First-principles data

Compound  System  Theory  Remark  Core-level I 3d5/2 binding energy (from the Fermi level, calibrated to one measured line) [eV]
clean Si-Co-Si trilayer-terminated CoSi2(111)  I atom (bonded to Si) of intact adsorbed SiI4, coverage 0.91 per nm²  RPBE ΔSCF on r²SCAN+rVV10 geometries  its lab check passed, but had no case like this; at best metastable, as a reacted form is lower; a charge-transfer final state, so the main line may lie higher  619.49